Relaxed structures from a DFT study of the etch step (*O)3Si(OCH3) + H2O(g) → (*O)3Si(OH) + CH3OH(g) (H2O replacing OCH3) on α-cristobalite SiO2(101) with 4.9 OCH3 per nm²

They can include metastable forms, forms that only their symmetry keeps from distorting, and reference structures, such as a clean host or a free molecule. Many lattices were held, and may come from another functional. Learned potentials proposed many of the starting structures, and made any amorphous part.

A slab (7 C, 30 H, 64 O and 32 Si atoms), relaxed in r2SCAN+rVV10 with the first 40 atoms held:
133
Lattice="12.8567 0 0 -2.0524 12.6918 0 0 0 25" pbc="T T F"
H 7.08 2.814 6
H 3.353 5.987 6
H -0.375 9.16 6
H 8.755 12.333 6
H 1.73 0.184 6.474
H 10.859 3.357 6.474
H 7.132 6.53 6.474
H 3.405 9.703 6.474
O 5.86 1.102 7.332
O 2.133 4.275 7.332
O 11.262 7.448 7.332
O 7.535 10.621 7.332
Si 6.589 2.542 7.355
Si 2.862 5.715 7.355
Si -0.866 8.888 7.355
Si 8.264 12.061 7.355
Si 2.254 0.295 7.843
O 9.267 0.518 7.774
Si 11.383 3.467 7.843
O 5.539 3.691 7.774
Si 7.656 6.64 7.843
O 1.812 6.864 7.774
Si 3.929 9.813 7.843
O 10.941 10.037 7.774
O 0 2.816 7.898
O 9.129 5.989 7.898
O 5.402 9.162 7.898
O 1.675 12.335 7.898
Si 5.232 0.017 8.345
O 2.383 1.84 8.29
Si 1.505 3.19 8.345
O 11.512 5.013 8.29
Si 10.634 6.363 8.345
O 7.785 8.186 8.29
Si 6.907 9.536 8.345
O 4.058 11.358 8.29
O 7.806 2.577 8.414
O 4.078 5.75 8.414
O 0.351 8.923 8.414
O 9.481 12.096 8.414
Si 9.103 1.717 8.847
Si 5.378 4.893 8.846
Si 1.651 8.066 8.847
Si 10.777 11.238 8.843
O 10.407 2.673 8.867
O 6.682 5.847 8.867
O 2.955 9.02 8.868
O -0.773 12.191 8.868
O 5.265 0.649 9.835
O 1.531 3.821 9.833
O 10.66 6.995 9.833
O 6.965 10.174 9.824
O 8.894 1.116 10.329
O 5.174 4.312 10.338
O 1.454 7.479 10.338
O 10.557 10.637 10.323
O 5.596 8.473 11.25
Si 4.705 0.384 11.325
O 0.172 2.136 11.297
Si 0.95 3.554 11.315
O 9.314 5.309 11.308
Si 10.082 6.733 11.316
Si 6.367 9.895 11.292
O 1.889 11.648 11.308
O 3.676 1.556 11.735
O -0.07 4.734 11.724
O 9.055 7.908 11.723
O 5.323 11.067 11.663
Si 9.486 1.277 11.826
Si 5.768 4.475 11.834
Si 2.04 7.647 11.836
Si -1.699 10.804 11.812
O 10.956 0.614 11.921
O 7.235 3.811 11.937
O 3.514 6.998 11.947
O -0.23 10.135 11.894
O 9.629 2.835 12.23
O -1.549 12.36 12.223
Si 12.472 1.018 12.319
Si 8.758 4.192 12.333
O 5.904 6.031 12.259
Si 5.039 7.394 12.315
O 2.161 9.201 12.266
Si 1.275 10.553 12.316
O 5.912 0.405 12.399
O 2.157 3.576 12.388
O 11.291 6.767 12.388
O 7.549 9.928 12.392
O 8.491 0.513 12.843
Si 3.47 2.743 12.819
O 4.77 3.712 12.847
Si -0.262 5.919 12.814
O 1.05 6.87 12.846
Si 8.86 9.09 12.817
O 10.171 10.047 12.843
Si 5.159 12.214 12.797
O 12.581 1.633 13.814
O 8.878 4.8 13.83
O 5.177 8.088 13.78
O 1.325 11.21 13.798
O 3.195 2.196 14.315
O -0.544 5.367 14.307
O 8.589 8.534 14.308
H 4.94 10.581 14.278
O 4.966 11.545 14.26
H 0.735 3.766 14.702
H 9.871 6.938 14.715
H 4.431 0.576 14.753
H 6.359 6.724 14.819
H 10.182 3.595 14.91
H -0.307 10.507 14.881
C 0.788 10.552 14.939
H 1.026 0.553 15.011
C -0.03 0.837 14.97
C 9.17 4.006 14.978
C 5.482 7.359 14.971
H 1.181 9.533 15.033
H 10.152 12.626 14.977
C 4.198 1.579 15.121
H 5.114 2.18 15.136
H 8.451 3.187 15.089
C 0.451 4.737 15.115
C 9.584 7.912 15.12
H 1.342 5.369 15.198
H 10.475 8.545 15.199
H 4.629 6.742 15.275
H 12.583 1.44 15.847
H 5.702 8.084 15.755
H 1.074 11.125 15.823
H 9.105 4.657 15.852
H 3.804 1.512 16.137
H 0.022 4.596 16.109
H 9.156 7.779 16.116

A slab (7 C, 30 H, 64 O and 32 Si atoms), relaxed in r2SCAN+rVV10 with the first 40 atoms held:
133
Lattice="12.8567 0 0 -2.0524 12.6918 0 0 0 25" pbc="T T F"
H 7.08 2.814 6
H 3.353 5.987 6
H -0.375 9.16 6
H 8.755 12.333 6
H 1.73 0.184 6.474
H 10.859 3.357 6.474
H 7.132 6.53 6.474
H 3.405 9.703 6.474
O 5.86 1.102 7.332
O 2.133 4.275 7.332
O 11.262 7.448 7.332
O 7.535 10.621 7.332
Si 6.589 2.542 7.355
Si 2.862 5.715 7.355
Si -0.866 8.888 7.355
Si 8.264 12.061 7.355
Si 2.254 0.295 7.843
O 9.267 0.518 7.774
Si 11.383 3.467 7.843
O 5.539 3.691 7.774
Si 7.656 6.64 7.843
O 1.812 6.864 7.774
Si 3.929 9.813 7.843
O 10.941 10.037 7.774
O 0 2.816 7.898
O 9.129 5.989 7.898
O 5.402 9.162 7.898
O 1.675 12.335 7.898
Si 5.232 0.017 8.345
O 2.383 1.84 8.29
Si 1.505 3.19 8.345
O 11.512 5.013 8.29
Si 10.634 6.363 8.345
O 7.785 8.186 8.29
Si 6.907 9.536 8.345
O 4.058 11.358 8.29
O 7.806 2.577 8.414
O 4.078 5.75 8.414
O 0.351 8.923 8.414
O 9.481 12.096 8.414
Si 9.102 1.718 8.844
Si 5.378 4.893 8.845
Si 1.651 8.066 8.847
Si 10.779 11.238 8.844
O 10.408 2.671 8.868
O 6.682 5.847 8.867
O 2.955 9.02 8.867
O -0.774 12.193 8.868
O 5.265 0.645 9.835
O 1.536 3.815 9.837
O 10.662 6.996 9.832
O 6.963 10.176 9.824
O 8.874 1.121 10.325
O 5.174 4.311 10.337
O 1.453 7.475 10.335
O 10.573 10.64 10.329
O 5.597 8.46 11.233
Si 4.705 0.367 11.324
O 0.203 2.126 11.317
Si 0.969 3.55 11.325
O 9.333 5.296 11.3
Si 10.09 6.725 11.317
Si 6.362 9.885 11.29
O 1.893 11.631 11.306
O 3.676 1.54 11.736
O -0.054 4.728 11.732
O 9.057 7.893 11.73
O 5.318 11.054 11.668
Si 9.475 1.271 11.816
Si 5.776 4.472 11.829
Si 2.048 7.649 11.83
Si -1.703 10.807 11.827
O 10.945 0.603 11.882
O 7.245 3.811 11.919
O 3.518 6.99 11.936
O -0.231 10.155 11.945
O 9.629 2.824 12.239
O 2.181 9.206 12.24
O -1.57 12.363 12.247
Si 12.448 1.02 12.314
Si 8.765 4.188 12.327
O 5.909 6.027 12.26
Si 5.041 7.389 12.308
Si 1.287 10.548 12.344
O 5.914 0.392 12.396
O 2.175 3.567 12.4
O 11.301 6.761 12.386
O 7.545 9.913 12.387
O 8.494 0.504 12.843
Si 3.488 2.73 12.822
O 4.788 3.697 12.842
Si -0.249 5.919 12.816
O 1.057 6.876 12.843
Si 8.855 9.077 12.819
O 10.161 10.041 12.844
Si 5.161 12.204 12.799
O 12.49 1.651 13.807
O 8.874 4.804 13.821
O 5.179 8.099 13.762
O 1.396 11.144 13.844
O 3.239 2.174 14.319
O -0.529 5.37 14.31
O 8.581 8.526 14.311
H 4.806 10.607 14.295
O 4.995 11.552 14.272
H -0.489 10.705 14.632
H 0.651 3.707 14.746
H 9.882 6.944 14.711
H -0.012 12.426 14.656
H 4.561 0.625 14.78
H 10.863 0.848 14.837
H 6.274 6.657 14.794
C 0.349 11.398 14.771
C 11.949 0.967 14.933
H 10.247 3.726 14.943
C 9.197 4.032 14.975
C 5.508 7.417 14.973
H 10.35 12.667 15.048
C 4.277 1.622 15.13
H 5.162 2.268 15.125
H 8.56 3.144 15.055
C 0.465 4.723 15.107
H 1.405 5.286 15.097
C 9.572 7.906 15.128
H 10.451 8.552 15.234
H 4.615 6.949 15.399
H 5.904 8.155 15.671
H 12.167 1.562 15.821
H 0.75 11.267 15.779
H 9.036 4.665 15.85
H 0.087 4.683 16.131
H 9.129 7.747 16.114
H 3.894 1.552 16.15

A slab (7 C, 30 H, 64 O and 32 Si atoms), relaxed in r2SCAN+rVV10 with the first 40 atoms held:
133
Lattice="12.8567 0 0 -2.0524 12.6918 0 0 0 25" pbc="T T F"
H 7.08 2.814 6
H 3.353 5.987 6
H -0.375 9.16 6
H 8.755 12.333 6
H 1.73 0.184 6.474
H 10.859 3.357 6.474
H 7.132 6.53 6.474
H 3.405 9.703 6.474
O 5.86 1.102 7.332
O 2.133 4.275 7.332
O 11.262 7.448 7.332
O 7.535 10.621 7.332
Si 6.589 2.542 7.355
Si 2.862 5.715 7.355
Si -0.866 8.888 7.355
Si 8.264 12.061 7.355
Si 2.254 0.295 7.843
O 9.267 0.518 7.774
Si 11.383 3.467 7.843
O 5.539 3.691 7.774
Si 7.656 6.64 7.843
O 1.812 6.864 7.774
Si 3.929 9.813 7.843
O 10.941 10.037 7.774
O 0 2.816 7.898
O 9.129 5.989 7.898
O 5.402 9.162 7.898
O 1.675 12.335 7.898
Si 5.232 0.017 8.345
O 2.383 1.84 8.29
Si 1.505 3.19 8.345
O 11.512 5.013 8.29
Si 10.634 6.363 8.345
O 7.785 8.186 8.29
Si 6.907 9.536 8.345
O 4.058 11.358 8.29
O 7.806 2.577 8.414
O 4.078 5.75 8.414
O 0.351 8.923 8.414
O 9.481 12.096 8.414
Si 9.101 1.718 8.844
Si 5.378 4.893 8.846
Si 1.651 8.066 8.847
Si 10.778 11.238 8.843
O 10.408 2.671 8.869
O 6.682 5.846 8.867
O 2.955 9.02 8.866
O -0.774 12.193 8.868
O 5.264 0.644 9.836
O 1.536 3.813 9.838
O 10.664 6.991 9.835
O 6.967 10.173 9.826
O 8.871 1.12 10.324
O 5.174 4.312 10.337
O 1.452 7.478 10.337
O 10.571 10.638 10.326
O 5.595 8.457 11.231
Si 4.703 0.364 11.323
O 0.195 2.127 11.316
Si 0.966 3.549 11.324
O 9.33 5.296 11.306
Si 10.09 6.723 11.32
Si 6.362 9.881 11.289
O 1.892 11.627 11.302
O 3.674 1.536 11.739
O -0.054 4.729 11.73
O 9.059 7.895 11.726
O 5.319 11.052 11.664
Si 9.471 1.268 11.815
Si 5.773 4.471 11.831
Si 2.043 7.651 11.834
Si -1.706 10.808 11.823
O 10.94 0.598 11.88
O 7.241 3.81 11.924
O 3.513 6.992 11.942
O -0.235 10.153 11.943
O 9.627 2.82 12.238
O 2.175 9.206 12.249
O -1.571 12.364 12.241
Si 12.443 1.018 12.31
Si 8.762 4.184 12.33
O 5.903 6.026 12.264
Si 5.037 7.39 12.308
Si 1.282 10.55 12.343
O 5.911 0.388 12.398
O 2.17 3.561 12.401
O 11.297 6.756 12.394
O 7.539 9.905 12.394
O 8.49 0.501 12.842
Si 3.485 2.727 12.823
O 4.785 3.695 12.842
Si -0.251 5.915 12.82
O 1.053 6.875 12.846
Si 8.855 9.076 12.819
O 10.156 10.046 12.84
Si 5.158 12.199 12.798
O 12.481 1.643 13.806
O 8.873 4.792 13.828
O 5.176 8.102 13.762
O 1.383 11.159 13.838
O 3.238 2.174 14.322
O -0.519 5.356 14.312
O 8.6 8.521 14.313
H 4.846 10.587 14.287
O 4.988 11.541 14.267
H -0.505 10.714 14.616
H 0.635 3.669 14.724
H -0.02 12.432 14.669
H 4.556 0.623 14.783
H 10.831 0.895 14.837
H 6.235 6.645 14.811
H 9.838 6.907 14.761
C 0.335 11.401 14.768
C 11.922 0.958 14.922
H 10.22 3.675 14.943
H 8.521 3.129 15.046
C 9.178 4.004 14.976
H 1.434 5.231 15.045
C 5.468 7.408 14.975
H 10.275 12.635 15.01
C 4.278 1.622 15.131
H 5.164 2.265 15.12
C 0.482 4.69 15.085
C 9.617 7.917 15.112
H 10.537 8.512 15.093
H 4.562 6.94 15.374
H 5.848 8.137 15.691
H 12.179 1.521 15.821
H 0.734 11.251 15.773
H 9.028 4.631 15.857
H 0.133 4.663 16.12
H 9.246 7.874 16.138
H 3.899 1.556 16.153

A slab (7 C, 30 H, 64 O and 32 Si atoms), relaxed in r2SCAN+rVV10 with the first 40 atoms held:
133
Lattice="12.8567 0 0 -2.0524 12.6918 0 0 0 25" pbc="T T F"
H 7.08 2.814 6
H 3.353 5.987 6
H -0.375 9.16 6
H 8.755 12.333 6
H 1.73 0.184 6.474
H 10.859 3.357 6.474
H 7.132 6.53 6.474
H 3.405 9.703 6.474
O 5.86 1.102 7.332
O 2.133 4.275 7.332
O 11.262 7.448 7.332
O 7.535 10.621 7.332
Si 6.589 2.542 7.355
Si 2.862 5.715 7.355
Si -0.866 8.888 7.355
Si 8.264 12.061 7.355
Si 2.254 0.294 7.843
O 9.266 0.518 7.774
Si 11.383 3.467 7.843
O 5.539 3.691 7.774
Si 7.656 6.64 7.843
O 1.812 6.864 7.774
Si 3.929 9.813 7.843
O 10.942 10.037 7.774
O 0 2.816 7.898
O 9.129 5.989 7.898
O 5.402 9.162 7.898
O 1.675 12.335 7.898
Si 5.232 0.017 8.345
O 2.383 1.84 8.29
Si 1.505 3.19 8.345
O 11.512 5.013 8.29
Si 10.634 6.363 8.345
O 7.785 8.186 8.29
Si 6.907 9.536 8.345
O 4.058 11.358 8.29
O 7.806 2.577 8.414
O 4.078 5.75 8.414
O 0.351 8.923 8.414
O 9.48 12.096 8.414
Si 9.103 1.717 8.847
Si 5.378 4.893 8.847
Si 1.651 8.066 8.846
Si 10.777 11.238 8.842
O 10.407 2.673 8.868
O 6.682 5.848 8.868
O 2.954 9.021 8.869
O -0.773 12.191 8.869
O 5.262 0.643 9.837
O 1.53 3.824 9.833
O 10.66 6.994 9.834
O 6.969 10.176 9.824
O 8.896 1.112 10.329
O 5.178 4.316 10.341
O 1.455 7.476 10.335
O 10.552 10.636 10.321
O 5.592 8.48 11.247
Si 4.705 0.393 11.332
O 0.172 2.143 11.299
Si 0.949 3.562 11.316
O 9.313 5.316 11.317
Si 10.082 6.738 11.318
Si 6.367 9.901 11.291
O 1.878 11.665 11.335
O 3.684 1.574 11.736
O -0.072 4.742 11.723
O 9.057 7.917 11.719
O 5.326 11.076 11.659
Si 9.49 1.276 11.824
Si 5.771 4.484 11.837
Si 2.043 7.649 11.831
Si -1.697 10.805 11.806
O 10.96 0.614 11.921
O 7.236 3.818 11.946
O 3.516 6.998 11.946
O -0.232 10.13 11.881
O 9.632 2.836 12.221
O -1.542 12.363 12.21
Si 12.477 1.018 12.315
Si 8.761 4.192 12.336
O 5.91 6.042 12.259
Si 5.038 7.402 12.313
O 2.167 9.205 12.252
Si 1.27 10.549 12.321
O 5.917 0.414 12.402
O 2.157 3.589 12.388
O 11.291 6.777 12.389
O 7.545 9.93 12.395
O 8.496 0.515 12.844
Si 3.47 2.759 12.822
Si -0.262 5.927 12.814
O 1.05 6.879 12.844
Si 8.862 9.096 12.816
O 10.171 10.056 12.84
Si 5.161 12.219 12.797
O 4.769 3.729 12.853
O -0.263 1.626 13.813
O 8.893 4.784 13.839
O 5.17 8.099 13.777
O 1.297 11.169 13.82
O 3.193 2.211 14.316
O -0.535 5.38 14.31
O 8.601 8.539 14.308
H 4.986 10.581 14.279
O 4.959 11.545 14.257
H 0.66 3.726 14.727
H 9.796 6.888 14.738
H 4.345 0.533 14.76
H 10.177 3.497 14.849
H 0.959 0.348 14.902
H 6.414 6.828 14.858
H -0.254 10.26 14.875
C 0.827 10.431 14.943
C -0.025 0.823 14.965
C 9.201 3.975 14.972
C 5.465 7.359 14.965
H 1.336 9.463 15.021
H 12.06 0.054 15.08
C 4.186 1.557 15.107
H 5.137 2.1 15.074
H 8.437 3.205 15.127
C 0.468 4.737 15.096
H 1.404 5.306 15.082
C 9.605 7.903 15.097
H 10.542 8.471 15.077
H 4.666 6.643 15.188
H -0.046 1.48 15.837
H 9.23 4.629 15.846
H 5.548 8.072 15.786
H 1.039 11.015 15.841
H 3.825 1.54 16.138
H 0.099 4.686 16.122
H 9.238 7.863 16.125

A slab (7 C, 30 H, 64 O and 32 Si atoms), relaxed in r2SCAN+rVV10 with the first 40 atoms held:
133
Lattice="12.8567 0 0 -2.0524 12.6918 0 0 0 25" pbc="T T F"
H 7.08 2.814 6
H 3.353 5.987 6
H -0.375 9.16 6
H 8.755 12.333 6
H 1.73 0.184 6.474
H 10.859 3.357 6.474
H 7.132 6.53 6.474
H 3.405 9.703 6.474
O 5.86 1.102 7.332
O 2.133 4.275 7.332
O 11.262 7.448 7.332
O 7.535 10.621 7.332
Si 6.589 2.542 7.355
Si 2.862 5.715 7.355
Si -0.866 8.888 7.355
Si 8.264 12.061 7.355
Si 2.254 0.295 7.843
O 9.267 0.518 7.774
Si 11.383 3.467 7.843
O 5.539 3.691 7.774
Si 7.656 6.64 7.843
O 1.812 6.864 7.774
Si 3.929 9.813 7.843
O 10.941 10.037 7.774
O 0 2.816 7.898
O 9.129 5.989 7.898
O 5.402 9.162 7.898
O 1.675 12.335 7.898
Si 5.232 0.017 8.345
O 2.383 1.84 8.29
Si 1.505 3.19 8.345
O 11.512 5.013 8.29
Si 10.634 6.363 8.345
O 7.785 8.186 8.29
Si 6.907 9.536 8.345
O 4.058 11.358 8.29
O 7.806 2.577 8.414
O 4.078 5.75 8.414
O 0.351 8.923 8.414
O 9.481 12.096 8.414
Si 9.1 1.718 8.843
Si 5.379 4.894 8.844
Si 1.65 8.064 8.845
Si 10.778 11.238 8.844
O 10.408 2.669 8.869
O 6.682 5.848 8.866
O 2.953 9.021 8.868
O -0.774 12.193 8.869
O 5.251 0.639 9.843
O 1.537 3.807 9.842
O 10.666 6.998 9.83
O 6.981 10.178 9.822
O 8.86 1.114 10.319
O 5.181 4.313 10.333
O 1.455 7.452 10.325
O 10.57 10.643 10.33
O 5.599 8.47 11.223
Si 4.723 0.379 11.349
O 0.235 2.101 11.329
Si 0.991 3.533 11.337
O 9.367 5.278 11.301
Si 10.105 6.716 11.316
Si 6.378 9.887 11.285
O 1.895 11.65 11.347
O 9.06 7.869 11.734
O 5.338 11.058 11.66
O 10.956 0.58 11.825
Si 9.484 1.251 11.801
O 3.698 1.547 11.79
Si 5.8 4.488 11.817
O -0.048 4.694 11.759
Si 2.063 7.614 11.814
Si -1.688 10.786 11.822
O 7.262 3.809 11.897
O 3.539 6.968 11.917
O -0.215 10.13 11.902
O 9.644 2.802 12.227
O 5.953 6.046 12.23
O 2.187 9.172 12.221
Si 12.446 0.992 12.299
Si 8.783 4.168 12.316
Si 5.057 7.388 12.29
Si 1.301 10.52 12.325
O -1.565 12.337 12.271
O 5.946 0.396 12.403
O 2.196 3.559 12.411
O 11.325 6.763 12.375
O 7.558 9.9 12.388
O 8.526 0.482 12.846
O 4.804 3.754 12.844
Si -0.24 5.906 12.819
O 1.082 6.844 12.839
Si 8.867 9.059 12.819
O 10.183 10.009 12.838
Si 5.18 12.194 12.805
Si 3.535 2.758 12.858
O 12.426 1.619 13.797
O 8.891 4.773 13.815
O 5.178 8.09 13.753
O 1.376 11.099 13.835
H 2.182 0.618 14.192
O -0.533 5.39 14.323
O 8.6 8.513 14.314
H 4.976 10.548 14.269
O 5.002 11.512 14.262
O 3.451 2.272 14.39
H 10.866 0.604 14.742
H 0.49 3.633 14.747
H 9.803 6.861 14.724
H 6.322 6.693 14.795
C 11.915 0.876 14.9
H 10.099 3.499 14.923
H 1.29 9.293 14.882
C 2.59 1.291 14.95
C 9.108 3.961 14.967
H 1.419 5.129 15.027
C 5.483 7.376 14.954
H -0.141 10.344 15.04
C 0.952 10.333 14.956
H 8.345 3.179 15.053
C 0.427 4.668 15.093
C 9.597 7.865 15.104
H 10.528 8.443 15.113
H 10.446 12.654 15.06
H 4.609 6.814 15.299
H 1.767 1.783 15.476
H 3.171 0.698 15.66
H 5.766 8.109 15.711
H 11.988 1.505 15.79
H 9.054 4.609 15.843
H 1.384 10.78 15.853
H 0.097 4.686 16.134
H 9.213 7.796 16.123
